formula	space group	functional	calculated band gap [eV]
monoclinic KCaWReO$_8$	P2/c	an optimally tuned hybrid with spin-orbit coupling	5.70
orthorhombic TlSrMg$_3$V$_3$O$_{12}$	Imma	DFT (r2SCAN)	2.72
triclinic KMo$_2$O$_4$	P$\bar{1}$	hybrid DFT (HSE06)	0.74
rhombohedral GaAlGe$_2$Si$_4$Te$_2$	R$\bar{3}$m	hybrid DFT (HSE06)	1.18
hexagonal Ni$_3$As$_2$Se	P6$_3$/mmc	DFT (r2SCAN)	0.00
trigonal Ba$_2$MgF$_6$	P$\bar{3}$m1	r2SCAN0	10.88
trigonal Ca$_2$Mg$_2$AlON$_3$	P3m1	hybrid DFT (HSE06)	2.30
La3AgIn2Se8	I-42d	hybrid DFT (HSE06)	2.72
trigonal CaAlZr$_6$N$_8$	P3m1	DFT (r2SCAN)	0.00
rhombohedral Rb$_3$TlRe$_4$Se$_{10}$	R3	r2SCAN+rVV10	1.23
monoclinic LiCuO$_2$	P2$_1$/c	hybrid DFT (HSE06)	2.78
tetragonal NaScSe	P4/nmm	r2SCAN+rVV10	0.00